Computed values

At the PBEsol level, HgZn2Se3 (mercury zinc selenide) in #44 shows a computed band gap of 0.30 eV.
At the HSE06 level, CdZnS2 (cadmium zinc sulfide) in #186 shows a computed band gap of 2.31 eV.
According to HISS, Ti4C3O in #65 has a computed band gap of 0.00 eV.
According to r2SCAN+SOC, HgZn4Te5 (mercury zinc telluride) in #119 (strained +3.6% in shear between [100] and [001]) has a computed band gap of 0.85 eV.